Simulation summary

r2SCAN run on AlIn5N3As3 (Cm), neutral V_In (site 2 of 5), 36-atom simulation cell (remark: doubtful: the result may have an error that comes from the set-up or the analysis) finished: average nearest-neighbor outward relaxation at the defect site = 0.690 angstrom
r2SCAN run on MgIn8Bi6 (R-3), neutral In vacancy (11-fold site), 30-atom cell finished: average nearest-neighbor outward relaxation at the defect site = -0.066 angstrom, displacement d_max of the most displaced host atom = 0.247 angstrom